At the DFT (PBEsol) level, BeZnS2 (space group I-42d) shows a formation enthalpy of -0.95 eV atom⁻¹. At the r2SCAN-L level, cubic AuSc2Ag (space group Fm-3m, cubic) shows a density of states within about 0.2 eV of the Fermi energy of 0.765 states/eV per atom and an average band velocity magnitude at EF of 4.213 10⁵ m/s. At the HSE06 hybrid DFT level, Nb5Cr (space group Cmmm) (remark: without LO-TO splitting) shows a maximum zone-center phonon frequency (no LO-TO splitting) of 259 1/cm. At the HSE06 hybrid DFT level, tetragonal RbCsGeCl4 (space group I4mm, tetragonal) (-1% uniaxial strain parallel to [110]) shows a mean ε_trans of 0.322 %. According to PET-OMAD-S (machine-learned potential), KBaSeCl (space group P4/mmm) has a formation enthalpy of -1.96 eV atom⁻¹. At the DFT (PBEsol) level, tetragonal GaPtBa (space group P4/nmm, tetragonal) shows a bulk resistivity × MFP, c direction of 22.54 10⁻¹⁶ Ω m². According to rVV10, monoclinic Pt2TiS2Se4 (space group C2/m, monoclinic) (remark: without LO-TO splitting) has a maximum zone-center phonon frequency (no LO-TO splitting) of 288 1/cm. At the DFT (PBEsol) level, full-Heusler AlFe2Nb (space group Fm-3m, cubic) (-1% (110) biaxial strain) shows a lowest zone-centre optic mode frequency (negative when imaginary) of 237.4 1/cm. According to DFT (PBEsol), orthorhombic ordered Ga0.5Al0.5P0.25Sb0.25As0.5 (space group Fmm2, orthorhombic) has an empirical-model Hv of 5.968 GPa, a longitudinal acoustic velocity (polycrystalline average) of 5.262 km s⁻¹, a transverse wave speed cT in a polycrystalline solid of 3.001 km s⁻¹ and an elastic-constant Debye temperature TD of 346.9 K. According to TM, tetragonal OsFeMn2Si8 (space group I4/mmm, tetragonal) has a density of states within about 0.4 eV of the Fermi energy of 0.439 states/eV per atom. According to DFT (PBEsol), monoclinic Ag3Pd2 (space group C2/m, monoclinic) has an average volume per atom of 15.7 Å^3/atom. At the r2SCAN meta-GGA level, SiC (space group Imm2) (at 4 GPa) shows a longest center-to-vertex distance in the Si coordination polyhedron of 1.941 angstrom and a ΔV/V0 of -1.974 %. At the r2SCAN meta-GGA level, orthorhombic Ni5Co (space group Cmmm, orthorhombic) shows a density of states within about 0.2 eV of the Fermi energy of 1.031 states/eV per atom, a spin polarization near the Fermi level of -72.56 % and a largest single-site spin moment (m_max) of 1.988 Bohr magnetons. According to AM05, orthorhombic NiLaGe3 (space group Fmm2, orthorhombic) has a density of states within about 0.4 eV of the Fermi energy of 0.279 states/eV per atom. According to LDA (VWN), rhombohedral YAg2CsCl6 (space group R-3, rhombohedral) has a calculated minimum vertical band gap of 2.943 eV. According to PET-OMat-S (machine-learned potential), Ti3PdAg2 (space group P4/mmm) has a G_VRH of 39.54 GPa, an E_Hill of 106.1 GPa, an elastic stiffness constant C11 of 147.7 GPa, an elastic stiffness constant C12 of 85.27 GPa, an elastic stiffness constant C13 of 95.68 GPa and an elastic stiffness constant C33 of 164.3 GPa. At the DFT (PBEsol) level, trigonal V5Ta (space group P-3m1, trigonal) shows an elastic stiffness constant C33 of 247.1 GPa, an elastic stiffness constant C44 of 60.57 GPa, a direction-averaged ωp of 6.258 eV, a basal-plane Drude plasma energy ħω_p of 6.038 eV, a ⟨ρλ⟩ (orientational average) of 4.842 10⁻¹⁶ Ω m² and an ab-plane ρ × λ of 5.049 10⁻¹⁶ Ω m². At the HSE06 hybrid DFT level, AuCd-type PtNb ([010], [001] shear strain component = +1.8%) shows a calculated VBM–CBM gap of 0.00 eV. Measurements on unstrained PtNb (phase not stated) find a band gap of 0 eV (a metal, no gap). According to HSE06 hybrid DFT, orthorhombic Al2BiLaO6 (space group Imm2, orthorhombic) (+3% uniaxial strain parallel to [100]) has an a-axis length of 5.526 angstrom, a unit-cell parameter b of 7.442 angstrom, a lattice parameter c of 5.420 angstrom, a calculated density of 7.417 g/cm^3, an average distance from each atom to its closest neighbor of 1.975 angstrom and a distance from bismuth to the closest atom in its first coordination shell of 2.338 angstrom. According to BLYP+U, Gd2BiO2 (space group I4/mmm) (-2% biaxial strain in the (001) plane) has a density of states within about 0.2 eV of the Fermi energy of 0.125 states/eV per atom, a spin polarization near the Fermi level of -0.96 % and a largest single-site spin moment (m_max) of 6.847 Bohr magnetons. According to r2SCAN meta-GGA, orthorhombic Al5Ir (space group Pmmm, orthorhombic) (+1.6% (010) biaxial strain) has a longest center-to-vertex distance in the Ir coordination polyhedron of 2.907 angstrom and a strain component in the direction normal to (010) of -1.464 %. At the DFT (PBEsol) level, MgNb2B6 (space group P6/mmm) shows a formation enthalpy of -0.63 eV atom⁻¹. At the r2SCAN meta-GGA level, BaSrPtGe (space group R3m) shows an a-axis length of 4.440 angstrom, a lattice parameter c of 25.62 angstrom, a calculated density of 5.611 g/cm^3 and an average distance from each atom to its closest neighbor of 2.920 angstrom. At the DFT (PBEsol) level, tetragonal CoMnEuP2 (space group I-4m2, tetragonal) (remark: without LO-TO splitting) shows a maximum zone-center phonon frequency (no LO-TO splitting) of 435 1/cm. At the DFT (PBEsol) level, rhombohedral ordered Mg0.2Hg0.2Zn0.6S (space group R3m, rhombohedral) shows an electron effective mass m* of 0.15 m₀. According to optB88-vdW, cubic GaNiTa (space group F-43m, cubic) (+2% (001) biaxial strain) has an energy difference ΔE with respect to the unstrained lattice of 10.98 meV per atom and a direction-averaged in-plane stress σip (positive for tension) of 5.501 GPa. At the HSE06 hybrid DFT level, rhombohedral ordered Cs0.5Rb0.5H (space group R3m, rhombohedral) shows a B0 of 11 GPa. At the PET-OMAD-S (machine-learned potential) level, orthorhombic AgPSnS4 (space group Imma, orthorhombic) shows an average volume per atom of 20.5 Å^3/atom. At the HSE06 hybrid DFT level, tetragonal Ag2MgGeSe4 (space group I-4, tetragonal) shows a lowest zone-centre optic mode frequency (negative when imaginary) of 27.28 1/cm. According to DFT (PBEsol), tetragonal ordered YTa0.5Nb0.5Si (space group P-4m2, tetragonal) has a direction-averaged ωp of 3.272 eV, a basal-plane Drude plasma energy ħω_p of 3.178 eV, a free-carrier plasma energy in the c direction of 3.453 eV, a ⟨ρλ⟩ (orientational average) of 13.70 10⁻¹⁶ Ω m², an ab-plane ρ × λ of 13.56 10⁻¹⁶ Ω m² and a bulk resistivity × MFP, c direction of 13.99 10⁻¹⁶ Ω m². According to r2SCAN meta-GGA, cubic Cu2AgTi (space group Fm-3m, cubic) has a density of states within about 0.2 eV of the Fermi energy of 0.730 states/eV per atom, an average band velocity magnitude at EF of 3.565 10⁵ m/s, a direction-averaged ωp of 4.321 eV and a ⟨ρλ⟩ (orientational average) of 10.70 10⁻¹⁶ Ω m². At the DFT (PBEsol) level, rhombohedral ZrSc2CaO6 (space group R-3, rhombohedral) shows a lowest zone-centre optic mode frequency (negative when imaginary) of 136.9 1/cm, an ε∞ (isotropic average) of 3.986, an orientationally averaged refractive index in the long-wavelength limit of 1.997 and a birefringence (ne − no) of -0.321.